[DFT-PBEsol] Ca4ZnO5 in No. 79: B_0 = 115 GPa
[PET-OMat-S (machine-learned potential)] Fe3RhCo2 in No. 123: B_0 = 173 GPa
[MACE-MPA-0 (machine-learned potential)] BaScCuTe2Se in No. 36: B_0 = 39 GPa
[PET-MAD-S 1.6 (machine-learned potential)] Mg2Sc2Ag3Zn in P-4m2: B_0 = 67 GPa
[SevenNet-0 (machine-learned potential)] Cd4AlGa3Bi4Te4 in No. 160: B_0 = 33 GPa
[MACE-MPA-0 (machine-learned potential)] ZrMoO4 in No. 141: B_0 = 256 GPa
[PET-OMAD-S (machine-learned potential)] GaAl7P7As in No. 8: B_0 = 80 GPa
[PET-OMAD-S (machine-learned potential)] Pd2ZnSi2 in C2/m: B_0 = 132 GPa